First-principles data

compound; symmetry; system; method; remark; result; measured
copper(II) oxide; P4_2/mmc; -2.4% [001] uniaxial strain; PBEsol; -; "density of states within about 0.2 eV of the Fermi energy 0.530 states/eV per atom; mean Fermi velocity ⟨vF⟩ 3.140 10⁵ m/s; free-carrier plasma energy averaged over all directions 3.724 eV; basal-plane Drude plasma energy ħω_p 3.166 eV; bare c-axis plasma frequency ωp,c 4.642 eV; orientationally averaged ρλ figure of merit 12.05 10⁻¹⁶ Ω m²"; -
Nb6Pt3CuNi2; C2/m; at a pressure of 10 GPa; PBEsol; -; volume 14 Å3/atom; -
MgHgBe2Te4; P3m1; -; evGW0@r2SCAN; -; calculated lowest direct bandgap 1.876 eV; -
Sr2SnAgN; P4/mmm; -; LDA; -; volume 23 Å3/atom; -
rock salt cadmium selenide; -; at a pressure of 1 GPa; r2SCAN; doubtful: the average over energy may be far from the value at the Fermi level itself, and can even change the other way; "density of states within about 0.2 eV of the Fermi energy 0.171 states/eV per atom; mean Fermi velocity ⟨vF⟩ 3.178 10⁵ m/s"; -
bixbyite indium sesquioxide; Ia-3; (111) plane strained biaxially by +3%; DD-r2SCANH; -; calculated lowest direct bandgap 3.224 eV; unstrained In2O3 (Ia-3): band gap 2.6 eV
Ca4As2BrI; R-3m; +1.5% [11-20]/[1-100] shear strain; PBEsol; -; calculated VBM–CBM gap 1.3 eV; -
Mg2CdZnTe3Se; Pmm2; -; PBEsol; -; "mh* (harmonic average over directions) 0.557 mₑ; Voigt–Reuss–Hill shear modulus 14.92 GPa; Young's modulus E in the Hill approximation 40.03 GPa; ω_max(Γ) of the simulation cell 279.1 cm⁻¹; energy relative to the composition-weighted average of Mg2CdZnTe4 and Mg2CdZnSe4 in their Pmm2 forms 14.58 meV/atom; ν_VRH 0.342"; -
ScCuPb; F-43m; -; LDA; without LO-TO splitting; highest phonon wavenumber at q = 0 (without LO–TO splitting) 221 cm⁻¹; -
RaCaSe2; R-3m; -; optB88-vdW; -; mh* (harmonic average over directions) 0.420 mₑ; -
Mn3Ga; Fm-3m; -; r2SCAN-L; -; "density of states within about 0.2 eV of the Fermi energy 0.585 states/eV per atom; mean Fermi velocity ⟨vF⟩ 2.339 10⁵ m/s; maximum local spin moment 3.291 μ_B"; Mn3Ga (D0_22, I4/mmm): ordered moment 3.29 μB (for Mn, 2b site, total magnitude, tilted 21 deg from c-axis, neutron diffraction)
Ga2TeS; R3m; -; MN12-SX; -; calculated lowest direct bandgap 1.401 eV; -